DFT results

formula	method	result
lead fluorobromide (001)/LaAsTe(101) interface	r²SCAN+rVV10 with HSE06 band edges	valence offset (film less substrate) -2.96 eV; conduction offset (film less substrate) -0.150 eV
barium orthostannate (001)/germanium(110) interface, lattice match 2	r²SCAN+rVV10 with HSE06 band edges	valence offset (film less substrate) -3.33 eV; conduction offset (film less substrate) 0.419 eV
AlGaN2(010) [wurtzite (10-10)] covered by calcium hydride (001)	r²SCAN+rVV10	work of separation 1.61 J/m²; shortest distance across 1.63 Å; interface dipole -1.90 eV
I41/amd WB(001) on R-3m NiBr2(0001)	r²SCAN+rVV10	shortest distance across 2.90 Å; interface dipole -0.239 eV